DFT results

AM05 run on Zr-Ta-Fe compound ZrTa2Fe3 (P4/mmm), (001) in-plane biaxial strain of +2.4%, no out-of-plane cell relaxation finished: DOS near EF (about ±0.2 eV) = 0.804 states/eV per atom, spin polarisation in the vicinity of the Fermi level = 61.23 %, largest local magnetic moment (spin contribution) = 0.903 μB, strain energy Es = 22.82 meV atom⁻¹, direction-averaged in-plane stress σip (positive for tension) = 10.33 GPa
PBEsol run on Pb2Hf2ZrO8 (C2/m), at 5 GPa finished: volume = 14.7 Å³ per atom
LDA run on Pu-In compound PuIn3 (P4/mmm) (remark: not the ground state) finished: DOS near EF (about ±0.4 eV) = 2.036 states/eV per atom, largest local magnetic moment (spin contribution) = 5.184 μB
HSE12 run on Rb2TeO4 (I4/mmm) finished: calculated band-gap energy = 3.21 eV
PET-OMat-S (machine-learned potential) run on MnFe8Co3Pt4 (P4mm) finished: c44 = 102.0 GPa, Poisson's ratio from the Hill-averaged bulk and shear moduli = 0.335, aggregate compressional wave velocity VP = 4.922 km/s, transverse elastic wave velocity in the polycrystal = 2.450 km/s, Debye temperature from elastic constants = 350.8 K
SevenNet-l3i5 (machine-learned potential) run on Lu2MnIr4As3 (P-4m2) (remark: not the ground state; doubtful: it relaxed to a cell whose proportions differ from the given one's by over 8%) finished: G_VRH = 36.80 GPa, VRH-averaged elastic modulus E = 102.1 GPa, c11 = 180.7 GPa, c12 = 128.3 GPa, c13 = 122.2 GPa, c33 = 258.2 GPa
HSE06+D3 run on MgAu2F12 (P-4m2) finished: calculated band-gap energy = 3.62 eV
HSE03 run on delta-WN (P-6m2) finished: DOS near EF (about ±0.2 eV) = 0.452 states/eV per atom, avg. Fermi velocity vF = 8.034 10⁵ m/s
SevenNet-l3i5 (machine-learned potential) run on Hg2Sn2AsSb3 (Fmm2) finished: energy difference ΔE with respect to the C2 ordered configuration = 0.042 meV atom⁻¹
r2SCAN run on La3Au3Bi2AsH3 (R3) finished: K0 = 71 GPa
PBEsol run on Ba-La-Pt compound BaLa2Pt (R-3m) finished: ΔHf = -0.49 eV/atom
rev-vdW-DF2 run on LiFeI4 (lithium iron iodide) (P2/m), ferromagnetic (010) sheets with alternating magnetization finished: calculated band-gap energy = 0.00 eV
LDA run on Mn3SnGe2 (manganese tin germanide) (P6/mmm) finished: net magnetic moment μ = 0.86 μ_B/atom
LDA run on Ca-Pd-Ag compound Ca5PdAg4 (P4/mmm), uniaxial strain ∥ [100]: +0.5% finished: volume = 22.2 Å³ per atom
PET-OMat-S (machine-learned potential) run on Y-Hg-Al compound Y3Hg4Al2 (C2/m) (remark: without LO-TO splitting) finished: highest phonon wavenumber at q = 0 (without LO–TO splitting) = 269 cm-1
r2SCAN+rVV10 run on C10H4F2O2S (Pnma) finished: electron effective mass m* = 2.47 m₀
rev-vdW-DF2 run on 3R graphite (C) finished: lattice constant a = 2.466 Å, c-axis length = 9.975 Å, mass density = 2.279 g/cc, mean nearest-neighbor separation = 1.424 Å, smallest first-neighbour distance of carbon = 1.424 Å, longest C–X distance (X = first-shell neighbor) = 1.424 Å [measured: a = 2.461, c = 10.072 Å (rhombohedral graphite); C (hexagonal diamond (lonsdaleite, 2H), P63/mmc): density 3.52 g/cm³ (theoretical density from lattice constants)]
LDA run on KNaZnCdSbP (P3m1) finished: volume = 24.6 Å³ per atom
LDA run on HfZrSbAs (P-6m2) finished: DOS near EF (about ±0.4 eV) = 0.306 states/eV per atom
PBEsol+DMFT run on SrPdFeAs2 (strontium palladium iron arsenide) (F222) finished: largest long-lived d-shell local moment in the paramagnetic state = 1.967 μB, instantaneous d-shell moment (maximum over sites) = 2.400 μB
MS2 run on Zr-Al compound ZrAl6 (Fm-3m) (remark: doubtful) finished: DOS near EF (about ±0.2 eV) = 0.463 states/eV per atom
WC run on cassiterite (SnO2), +3% biaxial strain parallel to (100) finished: strain energy Es = 15.22 meV atom⁻¹, direction-averaged in-plane stress σip (positive for tension) = 6.405 GPa
SG4 run on Ta4Nb7 (P-1), at 3 GPa finished: DOS near EF (about ±0.4 eV) = 1.401 states/eV per atom
PBEsol run on Co-Ni-Sn compound CoNi3Sn2 (P-3m1), -2.4% biaxial strain parallel to (0001) finished: volume = 12.9 Å³ per atom